First-principles data

formula  space group  method  remark  κe at 300 K (Wiedemann–Franz, r2SCAN) [W m-1 K-1]  max-to-min anisotropy ratio of the phonon thermal conductivity at 300 K from r²SCAN BTE calculations  worst-direction phonon thermal conductivity kph at 300 K (Boltzmann transport, r2SCAN) [W m-1 K-1]  directionally averaged lattice contribution to the thermal conductivity at 300 K (DFT, r2SCAN) [W m-1 K-1]
Hf2AlN MAX phase  P63/mmc  Boltzmann equation in r2SCAN  without scattering by electrons; metallic, and in good metals electrons carry most of the heat; the lattice part leaves out scattering by electrons, so may be too high  40.00  1.73  16.17  24.09